O3-NaRhO$_2$, +2% biaxial strain in the (0001) plane / DFT-PBEsol / v$_t$ (polycrystal) 3.442 km/s / Debye temperature (elastic) 511.2 K
CuAu-ordered Ga$_2$PAs / DFT-PBEsol / v$_t$ (polycrystal) 3.171 km/s / Debye temperature (elastic) 377.4 K